{"compound": "missing O atom with 2 H atoms added, near the boundary of amorphous Al₂O₃ on amorphous InGaZnO₄", "system": "in the amorphous InGaZnO₄, 1.6 Å away from interface 2", "method": "HISS", "remark": "one site in one model; includes a wider rearrangement of the stack; a lower structure may be missing; not checked against measurements", "binding energy against dissociation into 2 free H atoms (positive = bound), with charge +2 conserved [eV]": 4.98}
{"compound": "an O vacancy with added 2 H near the interface of amorphous SiO2 on amorphous InGaZnO4 (model 2)", "system": "1.7 Å into the amorphous SiO2 from interface 1", "method": "r²SCAN", "remark": "one site in one model; includes a wider rearrangement of the stack; the passivant doesn't stay bonded at the defect; its depth differs with its charge; not checked against measurements", "binding energy against dissociation into 2 free H atoms (positive = bound), with charge +2 conserved [eV]": 6.09}